When Mg_In in cubic In2O3 (net charge 0, electron spin 1/2, host In site with 6 bonds to O averaging 2.19 Å, symmetry close to C2) is calculated with HSE (remark: a lower, rearranged state exists), the net unpaired spin on all indium atoms combined is -0.02 electrons, the net unpaired spin on all magnesium atoms combined is -0.01 electrons and the net unpaired spin on all oxygen atoms combined is 1.03 electrons. When SiH4 adsorbed on Si-terminated MnP-type RhSi(011) (axes b < a < c) is calculated with optB88-vdW//rev-vdW-DF2 (remark: the same calculation in rev-vdW-DF2 missed its lab check), the chemisorption or physisorption energy (negative if bound) is -0.37 eV. We ran ωB97X-D3(BJ) on the transition state of the gas-phase abstraction SiBr4 + SiCl3 → SiBr3 + SiBrCl3 (doublet path) and found that its modulus of the imaginary frequency ω‡ is 228 cm^-1, its Hirshfeld charge of the first reactant fragment is -0.02 e and its spin density summed over the first reactant's atoms is 0.53. When the reaction Mo(cht)(CO)3 → C10H7MoO3* + H* (by C-H scission, on the surface's metal atoms; Mo(cht)(CO)3 = tricarbonyl(cycloheptatriene)molybdenum) at a full inhibitor layer of butanethiol (bound by BuSH → C4H9S* + ½ H2; 5.6 per nm²) on clean TiN(100) (1.78 nm² periodic slab model) is calculated with r2SCAN+rVV10 (remark: not checked against measurements; from a constrained structure, not a true saddle; its electronic state is in doubt; other bonds change too; the inhibitors move aside, over an unknown barrier; the reference layer relaxed to a lower form), the reaction barrier from the adsorbed state is 6.98 eV. When AlMe2Cl adsorbed on chlorinated α-Al2O3(0001), with 5.1 terminal Cl and 5.1 bridging OH per nm² (molecular adsorbate, areal density 0.73 nm⁻²) is calculated with r2SCAN+rVV10 (remark: not checked against measurements), the adsorption energy relative to ½ [AlMe2Cl]2 is -0.08 eV. When dissociation of adsorbed Mo(N(CH3)2) into Mo* and N(CH3)2* on Mo(110) is calculated with optB88-vdW//rev-vdW-DF2 (remark: the same calculation in rev-vdW-DF2 missed its lab check), the forward barrier Ea,fwd, referenced to the adsorbed reactant is 0.48 eV. When the etch step (*Si)2(*SiH)SiCl + HCl(g) → (*Si)(*SiH)SiCl2 + *SiH (HCl breaking the Si-Si back bond) on Si(100)-(2×1):H with one H on each dimer atom (in-plane supercell area: 1.18 nm2) is calculated with ωB97M-V//r2SCAN+rVV10 (remark: not checked against measurements), the initial-state adsorption energy E_ads (negative values indicate binding) is -0.19 eV. We ran r2SCAN+rVV10 on the reaction Hf* + F* + Hhfac(g) → Hf(hfac)* + HF(g) at a top Hf atom (originally bonded to 6 F) on HfF4 (amorphous) (in-plane supercell area: 1.39 nm2) (remark: not checked against measurements; one site of one small amorphous model) and found that its ΔE of ligand uptake is -0.64 eV. When an O atom (neighbours Ga at 1.95 Å (which has 5 O), In at 2.05 Å (5 O), In at 2.15 Å (6 O), In at 2.35 Å (4 O); 2.9 Å from the defect) at an O vacancy (charge 0; the missing O was bonded to 3 In and 1 Zn; nearest metals Zn at 1.6 Å, In at 1.9 Å, In at 2.5 Å, In at 2.9 Å and In at 3.1 Å) in amorphous In-Ga-Zn-O (In:Ga:Zn = 3:1:2) is calculated with r²SCAN (remark: not checked against measurements; a learned potential made the glass; it may ionize in a larger cell; with the core hole its sign may differ), the O 1s binding energy shift in the initial-state approximation, relative to the O mean in the pristine film is 0.20 eV and the initial-state chemical shift of the O 1s XPS binding energy from the same atom's defect-free value is -0.59 eV. When gaseous MoO2HBr is calculated with PBE0-D3(BJ), the dipole moment is 1.68 D, the HOMO eigenvalue is -9.42 eV, the calculated HOMO-LUMO separation is 5.58 eV, the zero-point vibrational energy is 37.7 kJ mol⁻¹, the standard molar entropy at 298 K is 326 J/(mol K) and the harmonic frequency of the strongest IR band is 1035 cm^-1. When the (H_i + H_i) complex in α-quartz GeO2 (global-minimum configuration found for each charge state) is calculated with HSE (remark: the pair may not be bound; not checked against measurements), the change in defect formation energy at -1.5% volumetric strain under hydrostatic deformation, charge state +2, Fermi level at the VBM is -10 meV, the change in defect formation energy at +1.5% volumetric strain under hydrostatic deformation, charge state +2, Fermi level at the VBM is 9 meV, the change in defect formation energy at -2% biaxial strain in the (001) plane for charge state +2, with the Fermi level at the VBM is -45 meV, the change in defect formation energy at +2% biaxial strain in the (001) plane for charge state +2, with the Fermi level at the VBM is 68 meV, the formation enthalpy change of the defect in charge state +2 with uniaxial loading along [100] to -1% strain, preferred orientation, Fermi energy at the valence-band edge is -39 meV and the formation enthalpy change of the defect in charge state +2 with uniaxial loading along [100] to +1% strain, preferred orientation, Fermi energy at the valence-band edge is 2 meV. When the process InH(OH)(g) + e⁻ → In(OH)(g) + H⁺(g) + 2e⁻ is calculated with ωB97M-V//ωB97X-D3(BJ) (remark: not checked against measurements), the thermodynamic threshold (T = 0 K) is 14.35 eV. When thermal ALD of Ir on Ir(111) from Ir(EtCp)(cod), then O2, then NH3 (doses: 10 Pa for 2 s then 100 Pa for 10 s then 100 Pa for 10 s, with 5 s purges, cod: 1,5-cyclooctadiene) is calculated with a mean-field microkinetic model on optB88-vdW//rev-vdW-DF2 (worse than guessing on published processes) (remark: this model missed its lab check; the model has no sink for the precursor's carbon, so any that stays limits growth; no sign that the precursor is stable; near this end, the outcome rests on a by-product's vapour pressure, which is very unsure; near this end, etching may be this functional's error), the upper temperature limit of the ALD window (scanned from 50 to 400 °C) is 375 °C. When Na_Ge in GeSi3 in P-4m2 (ordered alloy, chemical potentials referenced to the elemental phases) is calculated with r2SCAN with HSE06 band edges (remark: not converged with the cell's size; not checked against measurements), the formation energy (EF = Eg/2) is 3.88 eV and the defect charge state q (EF at midgap) is 0.00 e. We ran rev-vdW-DF2 on HI* on O-precovered Ru(0001), 11.8 O nm⁻² (periodic surface cell of 1.02 square nanometres) and found that its closest I(ads)–Ru(surf) contact is 2.75 angstrom and its I–H bond distance in the adsorbate is 1.65 angstrom. We ran PBE0-D3(BJ) on r2SCAN+rVV10 geometries on the reaction Si-O + HF → Si-F + H-O of one molecule with one Si-O bond in amorphous SiOₓ with x = 1.75 (modelled as Si40O70) (mean over 3 typical bonds) (remark: the same calculation in r2SCAN+rVV10 missed its lab check on reaction energies; the glass is a bond-switching model; at some sites the attacked bond doesn't fully break) and found that its energy of reaction from the separated gas molecule and glass, negative when energetically favored is 0.64 eV.